DFT results

Formula & System & Functional & Remark & Result \\
\hline
a-SiO$_2$ (1.4 free OH nm⁻²) & etch step (*O)3Si(OH) + HF(g) + NH3(g) → (*O)3SiF + H2O(g) + NH3(g) (HF replacing OH, with NH3 as the proton's relay), reaction site: Si, initial bonds to O: 1.62, 1.64, 1.64 and 1.66 Å, bond broken: 1.62 Å, cell area: 1.45 nm² & rev-vdW-DF2//r²SCAN+rVV10 & not checked against measurements; one patch of a glass that a learned potential made; one site of one small amorphous model; the surface is metastable, as it has a lower form & ΔE$_{ads}$ of the co-adsorbed reactant pair (negative if favorable) -1.98 eV \\
β-Si3N4(0001) with 6.0 NH2 and 6.0 NH per nm² & etch step (*N)2(*NH)Zr(NH2) + HF(g) + H2O(g) → (*N)2(*NH)ZrF + H2O(g) + NH3(g) (HF replacing NH2, with H2O as the proton's relay; Zr in place of the reacting Si atom; the site also has a dative bond to *NH), 1.50 nm² cell & HSE06-D3(BJ)//r²SCAN+rVV10 & not checked against measurements; a proton is already shared or passed in the adsorbed state & ΔE$_{ads}$ of the co-adsorbed reactant pair (negative if favorable) -1.39 eV \\
Ge(111), with one H on each top Ge atom & etch step (*Ge)GeH(OH)2 + HF(g) + H2O(g) → *GeH + GeHF(OH)2(g) + H2O(g) (HF breaking the last Ge-Ge back bond, with H2O as the proton's relay), 1.25 nm² cell & HSE06-D3(BJ)//r²SCAN+rVV10 with a ωB97M-V cluster correction & not checked against measurements & ΔE$_{ads}$ of the co-adsorbed reactant pair (negative if favorable) -1.02 eV; net energy change from isolated reactants to isolated products -0.05 eV; reaction energy from separated reactants to adsorbed products -0.60 eV; product desorption energy (total for both gas molecules) 0.56 eV \\